First-principles data

Q: What does SevenNet-l3i5 (machine-learned potential) give for a neutral Zr vacancy (17-fold site) in Zr5CSb3 (P63/mcm) (36-atom cell, from the pure elements)?
A: The formation enthalpy is 2.9 eV.

Q: What does SG4 give for the neutral platinum vacancy (7-fold site) in monoclinic Ca₃Pt₇Zn₂ (C2/m, monoclinic) (relative to the pure elements, supercell of 36 atoms) (remark: doubtful: it includes the strain energy of another functional's geometry)?
A: The formation enthalpy is 2.1 eV.

Q: What does HSE06 give for the neutral titanium vacancy (site 5 of 5) in trigonal C₂N₄NbTi₅ (P3m1, trigonal) (relative to the pure elements, supercell of 48 atoms) (remark: doubtful: it includes the strain energy of another functional's geometry)?
A: The formation enthalpy is 6.0 eV.

Task: estimate the PBEsol result for a neutral copper-on-tellurium antisite in orthorhombic Cu₂Rb₂STe (Amm2, orthorhombic) (relative to the pure elements, supercell of 36 atoms).
Answer: formation enthalpy 4.0 eV

Q: What does r²SCAN+SOC give for the neutral lanthanum vacancy in tetragonal BaCoLaMg₂ (P4/mmm, tetragonal) (relative to the pure elements, supercell of 30 atoms) (remark: doubtful: it includes the strain energy of another functional's geometry)?
A: The formation enthalpy is 2.1 eV.

Q: What does r²SCAN+rVV10 give for a neutral Ni vacancy in Ti2CoNiSi2 (Pmc21) (24-atom cell, from the pure elements) (remark: doubtful: it includes the strain energy of another functional's geometry)?
A: The formation enthalpy is 2.6 eV.

Task: estimate the PBEsol result for the neutral nitrogen vacancy (site 3 of 6) in trigonal MoN₆TaW₄ (P3m1, trigonal) (relative to the pure elements, supercell of 48 atoms).
Answer: formation enthalpy 1.5 eV

Task: estimate the HSE06 result for a neutral Si vacancy (6-fold site) in Ni3Si4 (P-1) (35-atom cell, Ni-rich) (remark: doubtful: it includes the strain energy of another functional's geometry).
Answer: formation enthalpy 1.8 eV

Task: estimate the PBEsol result for a neutral cobalt-on-niobium antisite (next to 3 Co, 9 Cu, 1 Nb and 3 Ta) in monoclinic Co₂Cu₂NbTa (Cm, monoclinic) (relative to the pure elements, supercell of 36 atoms).
Answer: formation enthalpy 0.0 eV

Task: estimate the r²SCAN result for a neutral Si vacancy (4-fold site) in Si6C5Ge (C222) (48-atom cell, from the pure elements).
Answer: formation enthalpy 5.9 eV

Q: What does r²SCAN give for a neutral Sb vacancy (site 1 of 2) in Ca8Sb5P (I-4) (28-atom cell, from the pure elements)?
A: The formation enthalpy is 0.4 eV.

Q: What does r²SCAN+rVV10 give for neutral interstitial fluorine in scheelite-type BaO₄W (I4₁/a, tetragonal) (relative to the pure elements, supercell of 24 atoms) (remark: doubtful: it includes the strain energy of another functional's geometry)?
A: The formation enthalpy is -0.8 eV.